First-principles data

| Crystal | System | Theory | Remark | Result |
|---|---|---|---|---|
| β-Si3N4(0001) with 6.0 NH2 and 6.0 NH per nm² | band of the scissor of NH2 bonded to Si (mixed with the scissor of NH2 bonded to Hf; 3 modes per cell) at the reacting site before the step N-H* + N-Hf(NH2)3* → (N)2Hf(NH2)2* + NH3 (earlier: HfCl4 binds at N-H and loses Cl as HCl, then NH3 replaces the grafted group's Cl with NH2, releasing HCl (three times)), 1.5 nm² cell | GGA-PBEsol | not checked against measurements | IR intensity per cell with the field normal to the surface 85 km/mol |
| hydroxylated (101) face of α-cristobalite SiO2 with 4.9 OH nm⁻² present as single silanols | band of the antisymmetric deformation of CH3 bonded to C (2 modes per cell) at the reacting site after the step O-SiMe3* + ZnEt2 → O-ZnEt* + SiMe3Et (earlier: SiMe3(NMe2) binds at O-H and loses NMe2 as HNMe2), 1.6 nm² cell | GGA-PBEsol | not checked against measurements; the product may have lower forms; rough, from few k-points | absolute IR intensity A per cell (E ∥ surface, both directions summed) 5.8 km/mol |
| clean Si(001)-2×1 | band of the antisymmetric deformation of GeH3 bonded to Si (2 modes per cell) at the reacting site after the step GeH4(g) → GeH3* + H* (at the two atoms of one dimer (bare Si and bare Si)), 2.4 nm² cell | r2SCAN+rVV10 | not checked against measurements; the product may have lower forms | IR intensity per cell with the field normal to the surface 2.4 km/mol |
| a-InGaZnO4 (6.9 OH/nm²) | band of the umbrella of CH3 bonded to C (mixed with the wag of CH2 bonded to C and O; 3 modes per cell) at the reacting site after the step O-H* + Si(OEt)4 → O-Si(OEt)3* + EtOH, 1.2 nm² cell | GGA-PBEsol | not checked against measurements; one small patch, and a learned potential made the glass; the product may have lower forms; rough, from few k-points | absolute IR intensity A per cell (E ∥ surface, both directions summed) 41 km/mol |